First-principles data

Formula  Space group  System  Method  Result
Bi<sub>2</sub>Te<sub>3</sub>  -  freestanding sheet, +0.5% in-plane biaxial strain  PBEsol  average nearest-neighbor distance 3.085 Å; thickness between the outermost atoms 7.465 Å; d<sub>min</sub>(Te–first shell) 3.047 Å; longest center-to-vertex distance in the Te coordination polyhedron 3.233 Å
FeVO<sub>4</sub>  Cmcm  +0.75% shear deformation between [010] and [001]  PBEsol  average nearest-neighbor distance 1.750 Å; d<sub>min</sub>(V–first shell) 1.676 Å; longest center-to-vertex distance in the V coordination polyhedron 1.771 Å
Ba<sub>2</sub>VRuO<sub>6</sub>  P4/mmm  +2.4% shear deformation between [100] and [001]  PBE  average nearest-neighbor distance 2.127 Å; d<sub>min</sub>(O–first shell) 1.872 Å; longest center-to-vertex distance in the O coordination polyhedron 2.065 Å
Cu6TaVSe8  P-4m2  +2% biaxial strain in the (001) plane, other dimensions held  PBEsol  average nearest-neighbor distance 2.398 Å; d<sub>min</sub>(Cu–first shell) 2.398 Å; longest center-to-vertex distance in the Cu coordination polyhedron 2.455 Å